{"compound": "Cs2Ag2TiTe4", "space_group": "C222", "method": "r2SCAN+rVV10", "hole mass (along c) [m_e]": 0.66, "hole mass (along b) [m_e]": 0.77, "hole mass (along a) [m_e]": 0.81}
{"compound": "orthorhombic lithium barium phosphide Li4Ba3P4", "space_group": "#71", "method": "r2SCAN meta-GGA", "hole mass (along a) [m_e]": 0.31, "hole mass (along b) [m_e]": 0.42, "hole mass (along c) [m_e]": 8.4}
{"compound": "monoclinic lanthanum zinc iron oxide LaZnFe2O6", "space_group": "#6", "method": "r2SCAN+U", "hole mass (along [101]) [m_e]": 0.25, "hole mass (at 2° from [10−1]) [m_e]": 2.0, "hole mass (along b) [m_e]": 3.7}
{"compound": "triclinic sodium silver cerium bromide Na2AgCeBr8", "space_group": "#2", "method": "r2SCAN+rVV10", "hole mass (along c) [m_e]": 3.5, "hole mass (at 2° from a) [m_e]": 37}